{"formula": "a 4-atom Co cluster on Si(111), with one CH3 on each top Si atom", "case": "lowest form found, unreacted with the surface", "xc": "rev-vdW-DF2", "remark": "the same calculation in r2SCAN+rVV10 missed its lab check; may include a change of the surface itself; an atom lies within the surface; the lowest form lies wholly beneath the top layer; its magnetic state differs between methods; the flat form isn't level", "per-atom dissociation energy of the supported cluster into isolated adatoms [eV]": 0.70, "energy required to detach a single atom from the cluster onto the bare surface as an isolated adatom [eV]": 1.17, "E_form per atom (vs. bulk metal) [eV]": 0.85, "binding energy per atom relative to free atoms (positive = bound) [eV]": 4.32, "binding energy relative to separate adsorbed clusters of 2 and 2 atoms (positive if bound) [eV]": 1.91}